Crystal & Symmetry & Method & Remark & Energy of mixing from Pd2Si and Ni2Si in the P-62m structure [meV/atom] \\
\hline
orthorhombic Ni$_5$PdSi$_3$ & Amm2 & HSEsol & doubtful: the cell and its end members may not have kept one structure & 46.97 \\
hexagonal NiPdSi & P$\bar{6}$2m & HSEsol & doubtful: the cell and its end members may not have kept one structure & 115.5 \\